Compound; Space group; Case; Theory; Remark; Result; lab value
Ti2MoIn; P4/mmm, no. 123; -; r²SCAN; -; V/N 17.4 A^3/atom; -
Sr2Pt; R-3m; -; optB86b-vdW; -; V/N 37.1 A^3/atom; -
ordered PtSe0.5S0.5; P-4m2, no. 115; -; r²SCAN+rVV10; -; bulk modulus 135 GPa; -
RbPd4S2; Cmmm, no. 65; -; r²SCAN; -; bulk modulus 54 GPa; -
orthorhombic CaMnO3; -; (101) facet; r²SCAN+U+rVV10; may be polar; surface energy per unit area 1.68 J/m2; -
Sc3ZnO; Pm-3m; (100) surface; r²SCAN; -; surface energy per unit area 1.38 J/m2; -
β-Al2TiO5; -; -; r²SCAN; -; "density ρ 3.72 g/cc; E_compound − E_competing phases 23 meV per atom; E_coh 6.55 eV per atom"; density 3.67 g/cm³ (orthorhombic, 298 K)
ZrTa3N6; Ia-3, no. 206; (111) facet; r²SCAN; -; surface energy per unit area 1.33 J/m2; -
Ba2NbF8; Cm; -; r²SCAN; -; V/N 15.4 A^3/atom; -
ordered Mg0.5Hg0.25Cd0.25S; I-42m, no. 121; -; GGA-PBEsol; -; "density ρ 4.29 g/cc; E_compound − E_competing phases 42 meV per atom"; -
Ba3BiN; P63/mmc; neutral N vacancy; r²SCAN+rVV10; -; change in net spin moment caused by a single vacancy 0.00 μB; -
Ta6Nb; R-3, no. 148; (21-31) facet; r²SCAN+rVV10; -; surface energy per unit area 2.82 J/m2; -
K2ZnSb(SH)S3; P-1, no. 2; -; HSE; -; calculated E_gap 3.69 eV; -
PtGe15Te8Se8; P1, no. 1; (103) facet; r²SCAN; may be polar; surface energy per unit area 0.20 J/m2; -
Pt15MoSe16; Fmm2, no. 42; -; r²SCAN; -; V/N 21.8 A^3/atom; -
Na2WTe4O12; C2/c, no. 15; neutral V(Te), Te-rich; r²SCAN+rVV10; -; defect formation energy 5.28 eV; -
ordered MgTe0.75S0.25; Pmm2, no. 25; -; a search for surface states (r²SCAN+rVV10); may differ on a face or cut of like energy; "calculated intrusion of empty surface bands into the bulk gap 0.00 eV; calculated energy by which filled surface states extend into the bandgap 0.00 eV; calculated energy range of the band gap covered by surface states 0.00 eV"; -
Ag8Hg4CoGe3O16; C2, no. 5; -; HSE; -; calculated E_gap 1.23 eV; -
InHf6N3; P21/m, no. 11; (30-1) facet; GGA-PBEsol; -; work function Φ 4.01 eV; -
Hf4O; Cmce, no. 64; (010) facet; r²SCAN; -; surface energy per unit area 1.94 J/m2; -
La2SiO5; P21/c, no. 14; -; r²SCAN; -; "elongation of the Wulff polyhedron 1.1; Wulff shape flatness 1.12; area fraction of the dominant facet family in the Wulff shape 25 %; mean surface energy of the equilibrium morphology 0.911 J/m2; formation energy at a particle size of 5 nm -3.494 eV per atom; equilibrium crystal shape (ECS) sphericity Ψ 0.91"; -
wurtzite GaN; -; Cu(Ga); the study of a defect in HSE06 (with r²SCAN's lattice and size correction); -; "donor level below the CBM (HSE06) 2.80 eV; acceptor transition level of the defect above the valence band maximum (HSE06) 1.11 eV; depth of the deepest CTL from the closest band edge (HSE06 hybrid functional) 1.11 eV"; -
orthorhombic Sr2ScGaO5; -; -; r²SCAN; -; V/N 14.2 A^3/atom; -
Nb2Mo2AlC3; P63/mmc, no. 194; N(i); r²SCAN; -; "binding energy of a single interstitial N atom 1.76 eV; V(host + one N atom) − V(host) 1.7 Å^3; N-induced change in net cell magnetic moment (one atom added) 0.00 μB"; -
ordered ZnSn0.5Ge0.5P2; I-4, no. 82; -; derived from HSE06, and from the study of doping limits (r²SCAN, against HSE06's band edges); -; energy difference between the n-type and p-type doping limits 1.55 eV; -
NaSrBO3; P21/c, no. 14; (001) facet; r²SCAN; -; surface energy per unit area 0.69 J/m2; -
TiVTc2; Fm-3m, no. 225; (331) facet; r²SCAN; -; work function Φ 4.17 eV; -
V4Cr5; I4/mmm, no. 139; (001) facet; RPBE; -; "ΔE_C (RPBE) -0.41 eV; ΔE_O (RPBE) -2.44 eV; RPBE adsorption energy of C relative to that of O 2.03 eV"; -
TmWC2; Pnma, no. 62; (102) facet; r²SCAN; -; surface energy per unit area 2.03 J/m2; -
La16VSi11; P-4, no. 81; -; GGA-PBEsol; -; "density ρ 5.61 g/cc; E_compound − E_competing phases 141 meV per atom; total DOS at the Fermi energy 0.63 per eV per atom"; -
Fe4Ni5; I4/mmm; -; r²SCAN; -; total magnetic moment per atom 1.73 μ_B/atom; -
Zn31SnO16Se16; C2, no. 5; -; r²SCANh; -; V/N 16.6 A^3/atom; -